Simulation summary

Formula & Symmetry & System & Method & Remark & ε(2+/+) − E$_v$ [eV] & E$_c$ − ε(2+/+) [eV] & ε(+/0) − E$_v$ [eV] & E$_c$ − ε(+/0) [eV] \\
\hline
alpha-SnO & P4/nmm, #129 & Zn interstitial defect (Zn$_{i}$) & HSE06 + a hydrogenic model with r2SCAN's band mass & an unsure finite-size correction; a lower state may be missing; this method missed its lab check & 0.30 & 0.04 & 0.33 & 0.01 \\